Simulation summary

## AlBNP (space group P-6m2, No. 187)
PET-MAD-S 1.6+D3(BJ) (machine-learned potential) results
formation enthalpy: -0.55 eV atom⁻¹

## Bi2Sb2Se3Te3 (space group R3m), +1% uniaxial strain along [1-100]
PBE+D3(BJ) results
elastic strain energy: 0.530 meV atom⁻¹
tension-positive uniaxial stress: 0.584 GPa

## Pd3Bi2S2 (space group C2/m)
DFT (PBE) results
average of the 2 shortest interatomic distances from the Pd site: 2.355 Å

## NiSi2 (space group Fm-3m, No. 225), +1% isotropic strain within the (111) plane
DFT (PBE) results
remark: without LO-TO splitting
maximum zone-center phonon frequency (no LO-TO splitting): 315 1/cm